HSE06 predicts that orthorhombic Nb2WSi6 in C222 has an elastic Debye temperature of 663.8 K.
PBEsol gives the (001) surface plane of orthorhombic Zr6NbRh5 in Immm (20.6 Å film) a surface energy of 1.73 J/m2.
r²SCAN gives hafnium replacing molybdenum in trigonal MoP (molybdenum monophosphide) in P3m1 (1 in 18) a lattice constant a of 3.249 Å, a lattice constant c of 3.194 Å, a mean distance from the doped site to its 6 nearest neighbours of 2.524 Å and a change in volume per atom of 1.230 %.
r2SCAN+rVV10 predicts that the (001) surface plane of orthorhombic Ni6Cu5Al in Immm (10.7 Å film) has a work function of 4.88 eV.